First-principles data

crystal & symmetry & system & theory & remark & result \\
\hline
Si2W & No. 139 & unsupported (001) film with a thickness of 3.12 nm, made, slab of 24 atomic layers cleaved to leave Si 1.29 Å above the underlying W plane on each face & RPBE on rescaled r²SCAN geometries & - & density of states at the Fermi level 0.160 states/(eV atom) \\
Fe at the Σ3 (112)[1-10] symmetric tilt grain boundary in bcc Mo & - & substituting on the most compressed Mo site, one solute atom per 0.73 nm² & DFT (r2SCAN) & this method missed its lab check & E_seg vs. substitutional solute in bulk Mo (E_seg < 0: segregation favored) 0.07 eV \\
Nb5 cluster on freestanding monolayer MoS2 with one in 16 top S atoms missing & - & minimum-energy configuration found, non-reacted with the surface & rev-vdW-DF2 & the same calculation in r2SCAN+rVV10 missed its lab check; each separated part has a vacancy of its own; rests on an intact structure that is metastable against reacting with the surface & energy gain per atom on clustering of isolated adatoms (positive if clustering is favourable) -0.40 eV; energy cost of splitting off one atom as an isolated adatom -0.34 eV; binding energy relative to separate adsorbed clusters of 3 and 2 atoms (positive if bound) 0.20 eV \\
gas-phase abstraction from the aluminum complex Al(N(CH3)2)3 by O, yielding Al(CH3NCH2)(N(CH3)2)2 and OH & - & - & transition-state theory with Eckart tunneling on PBE0-D3(BJ)//ωB97X-D3(BJ) & in ωB97M-V at 300 °C it's limited by collisions, so only an upper bound; overstated, as the saddle lies below the reactants; the pair may be trapped as a complex & common logarithm of the high-pressure limiting rate coefficient in cm³ molecule⁻¹ s⁻¹ at 100 °C -9.2; common logarithm of the high-pressure limiting rate coefficient in cm³ molecule⁻¹ s⁻¹ at 200 °C -9.2; common logarithm of the high-pressure limiting rate coefficient in cm³ molecule⁻¹ s⁻¹ at 300 °C -9.1; common logarithm of the high-pressure limiting rate coefficient in cm³ molecule⁻¹ s⁻¹ at 400 °C -9.1 \\
CF3COOH adsorbed on the clean m-HfO2(-111) surface & - & undissociated, 0.76 molecules/nm² & RPBE-D3//r²SCAN+rVV10 & not checked against measurements; at best metastable, as a reacted form is lower in r2SCAN+rVV10; a bond of the surface opens & Ead (negative values indicate attraction to the surface) -1.43 eV \\
2H-S2W & No. 194 & H interstitial defect, total spin moment of 0 μB in the +1 charge state and 1 μB in the 0 charge state, with a metastable structure in the +1 charge state & DD-r²SCAN & from an extrapolated curve; such values missed their lab check & relaxation energy in charge state 0, from the equilibrium geometry of charge state +1 0.67 eV \\
Mn_Mo with adjacent adsorbed H in monolayer 2H-MoTe2 without substrate & - & - & r²SCAN+rVV10 & the same atoms are lower as another defect; not checked against measurements & binding energy of the complex (neutral pair from neutral constituents, > 0 is attractive) 0.92 eV \\
bare Co(0001) surface & - & C atom (in C2H5Zn; bonded to 3 H and C) of the adsorbed product of the step ZnEt2 → ZnEt* + Et*, θ = 1.19 nm⁻² & PBEsol ΔSCF on r²SCAN+rVV10 geometries & its lab check passed, but had no case like this; the product may have lower forms; the hole is probably overscreened in this small cell; a charge-transfer final state, so the main line may lie higher & EB(C 1s) (EF = 0, calibrated to one experimental line) 284.48 eV \\